Crystal & Theory & Result \\
\hline
Fm-3m Ar(100)/P6$_3$/m Si$_3$N$_4$(10-10), coincidence cell 2 & r2SCAN+rVV10 with HSE06 band edges & valence band step from Si$_3$N$_4$ to Ar -3.63 eV; conduction band step from Si$_3$N$_4$ to Ar 0.989 eV \\
P4$_2$/mnm GeO$_2$(110)/P2$_1$ Te$_2$O$_5$(001) & r2SCAN+rVV10 with HSE06 band edges & valence band step from Te$_2$O$_5$ to GeO$_2$ -0.125 eV; conduction band step from Te$_2$O$_5$ to GeO$_2$ 0.290 eV \\
Pnma Sb2S3(100) on Cmc21 ZrGeTe4(010) & r2SCAN+rVV10 with HSE06 band edges & valence band step from ZrGeTe$_4$ to Sb$_2$S$_3$ -0.869 eV; conduction band step from ZrGeTe$_4$ to Sb$_2$S$_3$ 0.278 eV \\
I4$_1$/a CaMoO$_4$(001)/Fd-3m MgIn$_2$S$_4$(100) & r2SCAN+rVV10 with HSE06 band edges & valence band step from MgIn$_2$S$_4$ to CaMoO$_4$ -2.76 eV; conduction band step from MgIn$_2$S$_4$ to CaMoO$_4$ -0.666 eV \\